First-principles data

When zinc dissolved at low concentration in Sc8ZnIn23 (P4/mmm) is calculated with DFT-r2SCAN, the dissolution energy of the dopant is -0.10 eV, the enthalpy of solution of the dopant at saturation is 0.06 eV, the solute misfit volume ΔV is -10.9 Å3 and the Eb (solute–vacancy) is -0.03 eV.